Computed values

r²SCAN gives AlPdIrZr(110) in F-43m (9.0 Å slab) a work function φ of 4.12 eV. r²SCAN gives the (100) surface of ZrNiSi in Imm2 (3.9 Å film) a work function φ of 4.32 eV. r2SCAN+rVV10 gives Al₄NiPt₂(10-10) in R-3m (6.0 Å slab) a work function φ of 4.37 eV. SG4 gives a slab cut parallel to the (110) plane of CoIr₂Ge₄ (thickness ≈ 10 Å, indices referred to the ordered cell, Si substituted for the outermost Ge) a work function φ of 4.73 eV.